Computed values

Task: estimate the MS-B86bl result for Sc3RuCo2Ga3 (P-62m) (remark: doubtful: it includes the strain energy of another functional's geometry).
Answer: ΔH_f -0.51 eV atom⁻¹

Task: estimate the MS1 result for NbAuIn (P63/mmc, hexagonal).
Answer: ΔH_f -0.11 eV atom⁻¹

Q: What does MACE-MPA-0 (machine-learned potential) give for Ni6ZnGe (P-6m2, hexagonal)?
A: The ΔH_f is -0.19 eV atom⁻¹.

Q: What does DFT-PBEsol give for AgLaPt2Al2 (P-3m1)?
A: The ΔH_f is -0.87 eV atom⁻¹.

Task: estimate the PET-OMat-S (machine-learned potential) result for HoTeH (P-6m2, hexagonal) (remark: not the ground state).
Answer: ΔH_f -1.15 eV atom⁻¹

Q: What does DFT (r2SCAN) give for Zr6RuTeSe (P-6, hexagonal)?
A: The ΔH_f is -0.74 eV atom⁻¹.

Q: What does DFT (r2SCAN) give for Zr4Cu3Ni5Sn4 (P-43m, cubic)?
A: The ΔH_f is -0.41 eV atom⁻¹.

Q: What does r2SCAN+rVV10 give for Ru3Te4 (R-3m, rhombohedral)?
A: The ΔH_f is 0.04 eV atom⁻¹.